HSE06 ΔSCF on r²SCAN+rVV10 geometries predicts that a surface Si atom (bonded to 3 Si, and to Cl of the adsorbate; 0.3 Å below the adsorbate-free surface's top heavy atom; one of 2 alike) beside reacted MoOCl4 (split into Cl2MoO (on Si) and 2 × Cl (on Si)) on bare Si(100), with buckled dimers (p(2×2)) (coverage 0.85 per nm²) (remark: its lab check passed, but had no case like this; other products may be lower) has a binding energy Eb of the silicon 2p3/2 level with respect to the vacuum level of the surface without adsorbates (calibrated to one measured line) of 105.21 eV and a ΔBE(Si 2p3/2) vs. the substrate peak of 0.92 eV.